Task: estimate the PBEsol result for LuScCu2O2SeS in Imm2 (remark: doubtful: the cell and its end members may not have kept one structure).
Answer: alloy formation enthalpy from the P4mm parent compounds LuScCu2O2Se2 and LuScCu2O2S2 5.483 meV per atom